Simulation summary

Formula  Space group  Method  Result
monoclinic FeRu2Ir3  P21/m  DFT-r2SCAN  Fe 3d PDOS per atom integrated over occupied states 6.5; occupied Fe 3d band center relative to the Fermi level -3.38 eV; Ru 4d PDOS per atom integrated over occupied states 7.2; occupied Ru 4d band center relative to the Fermi level -3.26 eV; Ir 5d PDOS per atom integrated over occupied states 7.9; occupied Ir 5d band center relative to the Fermi level -3.78 eV
orthorhombic CuPdSe2  Pmna  DFT-r2SCAN  Cu 3d PDOS per atom integrated over occupied states 9.6; occupied Cu 3d band center relative to the Fermi level -2.82 eV; Pd 4d PDOS per atom integrated over occupied states 9.0; occupied Pd 4d band center relative to the Fermi level -2.72 eV; Se 4p PDOS per atom integrated over occupied states 4.5; occupied Se 4p band center relative to the Fermi level -3.65 eV
monoclinic C12H8CuN4S2  C2/c  r2SCAN+rVV10  H 1s PDOS per atom integrated over occupied states 0.7; barycentre of the filled part of the H 1s band referenced to the valence band edge Ev -6.25 eV; S 3p PDOS per atom integrated over occupied states 4.3; barycentre of the filled part of the S 3p band referenced to the valence band edge Ev -1.71 eV
Hf2TiInC  P4/mmm  DFT-r2SCAN  In 5p PDOS per atom integrated over occupied states 2.6; occupied In 5p band center relative to the Fermi level -2.82 eV; C 2p PDOS per atom integrated over occupied states 3.4; occupied C 2p band center relative to the Fermi level -3.93 eV
monoclinic CsAgHgTe2  C2/m  r2SCAN+rVV10  Te 5s PDOS per atom integrated over occupied states 1.9; barycentre of the filled part of the Te 5s band referenced to the valence band edge Ev -11.20 eV; Te 5p PDOS per atom integrated over occupied states 4.9; barycentre of the filled part of the Te 5p band referenced to the valence band edge Ev -2.34 eV
orthorhombic BaInSn6  Amm2  DFT-r2SCAN  Ba 5p PDOS per atom integrated over occupied states 6.0; occupied Ba 5p band center relative to the Fermi level -13.98 eV; In 5s PDOS per atom integrated over occupied states 1.4; occupied In 5s band center relative to the Fermi level -4.79 eV; In 5p PDOS per atom integrated over occupied states 1.8; occupied In 5p band center relative to the Fermi level -3.63 eV
Fr2YCuCl6  Fm-3m  r2SCAN+rVV10  Y 4d PDOS per atom integrated over occupied states 1.7; Cu 3d PDOS per atom integrated over occupied states 9.9; barycentre of the filled part of the Cu 3d band referenced to the valence band edge Ev -0.44 eV; Cl 3p PDOS per atom integrated over occupied states 5.6; barycentre of the filled part of the Cl 3p band referenced to the valence band edge Ev -3.78 eV
trigonal Ba3Al2MoO8  P-3m1  r2SCAN+U  Ba 5p PDOS per atom integrated over occupied states 5.9; barycentre of the filled part of the Ba 5p band referenced to the valence band edge Ev -11.54 eV; Al 3p PDOS per atom integrated over occupied states 0.8; barycentre of the filled part of the Al 3p band referenced to the valence band edge Ev -3.86 eV; Mo 4d PDOS per atom integrated over occupied states 3.8; barycentre of the filled part of the Mo 4d band referenced to the valence band edge Ev -3.83 eV
rhombohedral LaSc2MgPd4  R-3m  DFT-r2SCAN  La 5d PDOS per atom integrated over occupied states 2.1; occupied La 5d band center relative to the Fermi level -2.01 eV; La 4f PDOS per atom integrated over occupied states 0.2; occupied La 4f band center relative to the Fermi level -1.97 eV; Sc 3d PDOS per atom integrated over occupied states 1.7; occupied Sc 3d band center relative to the Fermi level -2.39 eV
tetragonal CaAl4  I4/mmm  DFT-r2SCAN  Al 3p PDOS per atom integrated over occupied states 2.4; occupied Al 3p band center relative to the Fermi level -3.43 eV
Hf5NiSb3  P63/mcm  DFT-r2SCAN  Hf 5d PDOS per atom integrated over occupied states 3.3; occupied Hf 5d band center relative to the Fermi level -2.33 eV; Ni 3d PDOS per atom integrated over occupied states 8.8; occupied Ni 3d band center relative to the Fermi level -2.19 eV; Sb 5s PDOS per atom integrated over occupied states 1.4; occupied Sb 5s band center relative to the Fermi level -10.60 eV
hexagonal strontium oxide  P63/mmc  DFT-r2SCAN  O 2p PDOS per atom integrated over occupied states 5.4; barycentre of the filled part of the O 2p band referenced to the valence band edge Ev -0.76 eV
monoclinic CaLa2Co4Ga2  C2/m  DFT-r2SCAN  La 5d PDOS per atom integrated over occupied states 2.4; occupied La 5d band center relative to the Fermi level -1.98 eV; La 4f PDOS per atom integrated over occupied states 0.2; occupied La 4f band center relative to the Fermi level -1.37 eV; Co 3d PDOS per atom integrated over occupied states 7.8; occupied Co 3d band center relative to the Fermi level -2.21 eV
trigonal Rb3KMn2Cl8  P-3m1  r2SCAN+U+rVV10  Cl 3p PDOS per atom integrated over occupied states 5.7; barycentre of the filled part of the Cl 3p band referenced to the valence band edge Ev -1.75 eV
hexagonal Tm2Mn12P7  P-6  DFT-r2SCAN  Tm 5d PDOS per atom integrated over occupied states 2.4; Mn 3d PDOS per atom integrated over occupied states 5.8; occupied Mn 3d band center relative to the Fermi level -2.74 eV; P 3p PDOS per atom integrated over occupied states 4.0; occupied P 3p band center relative to the Fermi level -4.85 eV
tetragonal LaBiOSe2  P4/nmm  r2SCAN+rVV10  Bi 6p PDOS per atom integrated over occupied states 2.1; barycentre of the filled part of the Bi 6p band referenced to the valence band edge Ev -3.16 eV; O 2p PDOS per atom integrated over occupied states 4.7; barycentre of the filled part of the O 2p band referenced to the valence band edge Ev -2.37 eV; Se 4p PDOS per atom integrated over occupied states 4.6; barycentre of the filled part of the Se 4p band referenced to the valence band edge Ev -1.79 eV